DFT results

alpha-Al2O3 (space group No. 167), vacancy–Si complex (VO–SiAl), charge -2, spin 1/2, about C1 symmetry, nucleus: Al with 5 O at 1.88 to 2.06 Å, 2.29 Å from the atom with the most spin; r2SCAN on HSE06 geometries (remark: the isotropic part lacks core polarization); isotropic ²⁷Al HFCC: 14.9 MHz; ²⁷Al anisotropic hyperfine constant b (A∥ = a + 2b): 3.70 MHz
w-AlN, O at an interstitial site (O_i), charge -1, spin 1/2, about Cs symmetry, nucleus: Al with 5 N at 1.92 to 2.05 Å, 2.05 Å from the atom with the most spin; PBEsol on HSE06 geometries (remark: this charge is never the stable one; the isotropic part lacks core polarization); isotropic ²⁷Al HFCC: -5.66 MHz; ²⁷Al anisotropic hyperfine constant b (A∥ = a + 2b): 4.63 MHz